Simulation summary

Calculations on MnAu6CdAg (Cm) with DFT (r2SCAN) (remark: doubtful: it includes the strain energy of another functional's geometry) yield a ΔE_mix vs. C2/m MnAu6Ag2 and C2/m MnAu6Cd2 of -9.301 meV per atom.